Calculated properties

1. bare Si(100), with buckled dimers (p(2×2)) versus dried amorphous SiO2, with strained, exposed Si and 1.4 free OH per nm², initial uptake of SiH4 with no inhibitor, precursor supplied at 10 Pa: transition-state theory on HSE06-D3(BJ)//r2SCAN+rVV10 (no better than guessing on published processes) (remark: r2SCAN+rVV10 missed its lab check on sticking probabilities; first steps on ideal surfaces, not a film's selectivity; one patch of a glass that a learned potential made; the limits are for a further step that takes 1 s or no time; the slab has a lower form; this approach missed its lab check on selectivity) lower-bound Δlog₁₀(uptake rate) at 400 °C (bare Si minus dried SiO2) 2.4, lower-bound Δlog₁₀(uptake rate) at 500 °C (bare Si minus dried SiO2) 2.0, lower-bound Δlog₁₀(uptake rate) at 600 °C (bare Si minus dried SiO2) 1.0, upper bound of the log10 uptake rate on bare silicon relative to dried SiO2 at 400 °C 4.3, upper bound of the log10 uptake rate on bare silicon relative to dried SiO2 at 500 °C 5.4, upper bound of the log10 uptake rate on bare silicon relative to dried SiO2 at 600 °C 5.4